Simulation summary

- Co4Mg3Si4 (space group I-43m, no. 217), Zn_Mg center, 1/12 substitution: DFT (PBEsol) substitution energy E_sub 0.8 eV
- IrLa2Ge3 (space group Fmmm, no. 69), Pd_Ir center, 1/4 substitution: DFT (PBEsol) substitution energy E_sub -0.5 eV
- MoTi2ZrN2 (space group P2/m, no. 10), C_N center (next to 4 Ti and 2 Zr), 1/8 substitution: DFT-LDA (remark: doubtful: it includes the strain energy of another functional's geometry) substitution energy E_sub 3.2 eV
- rhombohedral perovskite AlLaO3, substitutional vanadium on the La site, 1/8 substitution: HSE06 hybrid DFT (remark: doubtful: it includes the strain energy of another functional's geometry) substitution energy E_sub 4.2 eV
- InGa4As4Sb (space group Imm2), Te substituting for Sb, 1 in 5: BEEF-vdW (remark: doubtful: it includes the strain energy of another functional's geometry) substitution energy E_sub -0.3 eV
- SrBi2O6 (space group P-31m), Au substituting for Bi, 1 in 6: r2SCAN+rVV10 substitution energy E_sub 3.3 eV
- 6R-TaSe2, Sb_Se center (site 2 of 4), 1/16 substitution: PET-OMat-S (machine-learned potential) (remark: doubtful: it includes the strain energy of another functional's geometry) substitution energy E_sub 2.1 eV
- RhAs3 (space group Im-3), Fe substituting for Rh, 1 in 8: r2SCAN meta-GGA substitution energy E_sub 1.6 eV
- orthorhombic BaGe2, Si_Ge center (site 1 of 3), 1/32 substitution: HSE06 hybrid DFT (remark: doubtful: it includes the strain energy of another functional's geometry) substitution energy E_sub 0.3 eV
- GaIn7P6Sb2 (space group Cm, no. 8), Ge_In center (site 4 of 5), 1/14 substitution: r2SCAN meta-GGA (remark: doubtful) substitution energy E_sub 1.4 eV
- YLaMg4 (space group F-43m, no. 216), Ag_Mg center, 1/32 substitution: HSE06 hybrid DFT substitution energy E_sub -0.3 eV
- PdScSi (space group Pnma, no. 62), Ge_Si center, 1/8 substitution: DFT (PBEsol) substitution energy E_sub 0.2 eV
- fluorite-type Sn2Pt, Y_Pt center, 1/8 substitution: HSE06 hybrid DFT substitution energy E_sub 2.5 eV
- Zn4Zr3Se (space group I4/mcm, no. 140), S_Se center, 1/4 substitution: HSE06 hybrid DFT substitution energy E_sub -0.6 eV
- In2S3 (space group R-3c, no. 167), Ti_In center, 1/16 substitution: r2SCAN+rVV10 (remark: doubtful: it includes the strain energy of another functional's geometry) substitution energy E_sub -1.6 eV
- TaSi2 (space group P3212, no. 153), substitutional vanadium on the Si site, 1/18 substitution: HSE06 hybrid DFT substitution energy E_sub 1.3 eV
- ScCs2Cl5 (space group P4/mmm, no. 123), I_Cl center (6-fold site), 1/20 substitution: PET-OMat-S (machine-learned potential) substitution energy E_sub 1.7 eV
- Al2GaIn3As6 (space group Cm, no. 8), Ge_In center (site 2 of 3), 1/9 substitution: vdW-DF3-opt1 (remark: doubtful: it includes the strain energy of another functional's geometry) substitution energy E_sub 1.1 eV
- CoAsS (space group P213, no. 198), Sb_As center, 1/8 substitution: DFT-LDA (remark: doubtful: it includes the strain energy of another functional's geometry) substitution energy E_sub 0.8 eV
- Nb3Au2 (space group I4/mmm), Ca substituting for Au, 1 in 10: r2SCAN+SOC substitution energy E_sub 1.2 eV
- Hf2S (space group P63/mmc, no. 194), Mn_Hf center, 1/16 substitution: AM05 (remark: doubtful: it includes the strain energy of another functional's geometry) substitution energy E_sub 1.8 eV
- Cu2B2S3Se (space group C2), Te substituting for S (site 2 of 2), 1 in 12: SG4 substitution energy E_sub 1.6 eV
- SnZrS3Se (space group P3m1, no. 156), La_Zr center (site 2 of 2), 1/6 substitution: mBEEF (remark: doubtful: it includes the strain energy of another functional's geometry) substitution energy E_sub 0.5 eV
- MoLa2O6 (space group I41/acd, no. 142), Pt_Mo center, 1/4 substitution: BEEF-vdW (remark: doubtful: it includes the strain energy of another functional's geometry) substitution energy E_sub 9.5 eV
- SnGeSi10 (space group P3m1, no. 156), As_Si center (site 9 of 10), 1/40 substitution: BEEF-vdW (remark: doubtful: it includes the strain energy of another functional's geometry) substitution energy E_sub 0.6 eV
- Al6Pd5 (space group C2/m, no. 12), Zn_Al center (12-fold site), 1/30 substitution: GAM (remark: doubtful: it includes the strain energy of another functional's geometry) substitution energy E_sub 0.2 eV
- AlScO3 perovskite, Rh_Sc center, 1/8 substitution: HSE06 hybrid DFT substitution energy E_sub 8.2 eV
- Re2Mo2S5Te3 (space group Pm, no. 6), As_S center (site 4 of 5), 1/10 substitution: HSE06 hybrid DFT (remark: doubtful: it includes the strain energy of another functional's geometry) substitution energy E_sub 0.3 eV
- H3Sn2PCO3Cl2 (space group P-1), As substituting for P, 1 in 4: r2SCAN-L (remark: doubtful: it includes the strain energy of another functional's geometry) substitution energy E_sub 3.2 eV
- ZnBeI4 (space group C2, no. 5), S_I center, 1/24 substitution: rVV10 (remark: doubtful: it relaxed to a cell whose proportions differ from the given one's by over 8%) substitution energy E_sub 1.3 eV
- ordered Sn0.4375Ge0.375Si0.1875 (space group Pm, no. 6), Pb_Sn center (site 1 of 7), 1/14 substitution: HSE06 hybrid DFT substitution energy E_sub 0.5 eV
- Al3Ga2Ba3 (space group P63/mmc, no. 194), Li_Ga center, 1/8 substitution: r2SCAN+SOC substitution energy E_sub 1.4 eV